{"formula": "polar orthorhombic (Pca21) HfO₂ with Ce on 6.25% of the cation sites", "case": "(001) film, -2% biaxial strain, Hf₃₀Ce₂O₆₄ SQS cell, single domain, axis 1 = long axis, axis 3 ∥ P (fluorite reference)", "xc": "DFT-LDA", "remark": "not checked against measurements", "piezoelectric coefficient e33 [C/m2]": -1.03, "piezoelectric coefficient e31 [C/m2]": -0.71, "piezoelectric coefficient e32 [C/m2]": -1.41, "piezoelectric coefficient e15 [C/m2]": 0.06, "piezoelectric coefficient e24 [C/m2]": 0.86}
{"formula": "α-quartz SiO₂", "sg": "P3₂21, trigonal", "case": "Au in an interstitial position (Auᵢ), charge 0, spin 1/2, about C1 symmetry, nucleus: Si with 4 O at 1.62 to 1.71 Å and 1 Au at 2.42 Å, 2.42 Å from the atom with the most spin", "xc": "HSE06 hybrid DFT", "remark": "this charge is never the stable one; the isotropic part lacks core polarization", "eigenvalue of A(²⁹Si) closest to zero [MHz]": -45.3, "²⁹Si hyperfine parameter A_2 (principal values ordered by magnitude) [MHz]": -47.2, "largest-magnitude principal component of A(²⁹Si) [MHz]": -68.5}